Calculated properties

When orthorhombic Li-Pt-Al compound Li3Pt6Al (space group Cmmm, no. 65) is calculated with a learned potential, the relative energy of the lowest competing CSP structure (this crystal = 0, both MLIP-relaxed) is -5 meV/atom.
We ran a learned potential on tetragonal Li-Pt-Al compound LiPt2Al (space group I4/mmm, no. 139) and found that its relative energy of the lowest competing CSP structure (this crystal = 0, both MLIP-relaxed) is 11 meV/atom.